Simulation summary

r²SCAN+rVV10 gives a Re-for-Al substitution in cubic Al₄Sb₃As (P4̄3m, cubic) (ordered alloy) (remark: this charge state isn't settled) a Bader charge of the Re atom in charge state +1 of 0.17 e. r²SCAN+rVV10 predicts that a Re-for-Cd substitution in cubic Mg₃CdTe₄ (P4̄3m, cubic) (ordered alloy) (remark: this charge state isn't settled) has a Bader charge of the Re atom in charge state +3 of 0.54 e, a Bader charge of the Re atom in charge state +2 of 0.49 e, a Bader charge of the Re atom in charge state +1 of 0.55 e, a Bader charge of the Re atom in charge state 0 of 0.37 e and a Bader charge of the Re atom in charge state -1 of 0.18 e.